DFT results

CHCHCHC(ads) → CCHCHC(ads) + H(ads) on the Mo(110) surface
functional: RPBE//rev-vdW-DF2
remark: not checked against measurements
reaction energy (each species adsorbed separately): -0.31 eV

reaction Ru(dmbd)* → Ru* + dmbd* on Ru(10-15), dmbd: 2,3-dimethylbutadiene
functional: optB88-vdW//rev-vdW-DF2
remark: this method puts whole depositions too far uphill
reaction energy (each species adsorbed separately): -0.23 eV